{"compound": "zinc-blende AsB", "system": "under 12 GPa pressure", "observed": "AsB (cubic, F-43m) at ambient pressure: bulk modulus = 142 GPa (single crystal)", "method": "DFT (PBE)", "bulk modulus [GPa]": 179}
{"compound": "N2Rb", "space_group": "I4/mmm, no. 139", "method": "DFT (PBEsol)", "density of states within about 0.2 eV of the Fermi level [states/eV per atom]": 0.633, "mean Fermi velocity [10⁵ m/s]": 3.445, "elastic constant C11 [GPa]": 24.18, "elastic constant C12 [GPa]": 28.03, "elastic constant C13 [GPa]": 0.96, "elastic constant C33 [GPa]": 100.4}